Simulation summary

We ran RPBE//rev-vdW-DF2 on the reaction Al(CH3)2ClI* → Al(CH3)2I* + Cl* on Al/Sc-terminated Al3Sc(111) (remark: this method puts whole depositions too far uphill) and found that its reaction energy (each species adsorbed separately) is -0.09 eV.